Simulation summary

crystal & method & remark & result \\
\hline
hydrogen interstitial defect in a-In-Ge-O, In/Ge = 5/1 & HSE06 hybrid DFT & a learned potential made the glass; not checked against measurements; in r2SCAN it would probably ionise first at some sites & standard deviation of the minimum single-jump activation energy across sites (H hopping among metals, charge -1) 0.30 eV \\
hydrogen interstitial defect in a-Sn-Zn-O, Sn/Zn = 1/2 & r2SCAN meta-GGA & a learned potential made the glass; not checked against measurements; only 6 of 18 sites gave a value; in r2SCAN it would probably ionise first at some sites & σ over sites of the lowest single-hop barrier for metal-bonded H to hydroxyl, charge -1 0.23 eV \\
F on O's site in amorphous In-Ga-Zn oxide (In:Ga:Zn = 3:1:2) & HSE06 (relaxed in HSE06) & a learned potential made the glass; not checked against measurements; a lower hop is often missed; one hop doesn't show how mobile it is; the sites that gave a value needn't be typical & σ(Em,min) over sites, F single hop, q = +1 0.53 eV \\
Cl_O in amorphous In-Ga-Zn-O (In:Ga:Zn = 2:2:1) & r2SCAN meta-GGA & a learned potential made the glass; not checked against measurements; a lower hop is often missed; one hop doesn't show how mobile it is; the sites that gave a value needn't be typical & σ(Em,min) over sites, Cl single hop, q = +1 0.45 eV \\
oxygen interstitial defect in a-In-Ga-O, In/Ga = 1/5 & DD-PBE0 & a learned potential made the glass; not checked against measurements; it may sooner change its charge at most sites; a lower hop is often missed & standard deviation over sites of the lowest single-hop barrier (charge 0, the O-O bond passes to another pair of O) 0.20 eV \\
O-vacancy defect in a-In-Ga-Zn-O of metal composition In:Ga:Zn = 1:3:2 (atomic) & HISS & a learned potential made the glass; not checked against measurements; in r2SCAN it would probably ionise first at some sites; a larger cell would probably lower r2SCAN's barrier at some sites & σ(Em,min) over sites, single vacancy hop, q = 0 0.58 eV \\
hydrogen interstitial defect in amorphous In-Si-Zn oxide of metal composition In:Si:Zn = 3:1:2 & HISS & a learned potential made the glass; not checked against measurements; in r2SCAN it would probably ionise first at some sites & standard deviation of the minimum single-jump activation energy across sites (H hopping among metals, charge -1) 0.53 eV \\
O-vacancy defect in a-In-Ga-Zn-O of metal composition In:Ga:Zn = 1:4:1 (atomic) & r2SCAN meta-GGA & a learned potential made the glass; not checked against measurements & σ(Em,min) over sites, single vacancy hop, q = +2 0.26 eV \\
Cl_O in amorphous In-Ga-Zn-O (In:Ga:Zn = 5:1:6) & DD-PBE0 & a learned potential made the glass; not checked against measurements; a lower hop is often missed; one hop doesn't show how mobile it is; the sites that gave a value needn't be typical & σ(Em,min) over sites, Cl single hop, q = +1 0.80 eV \\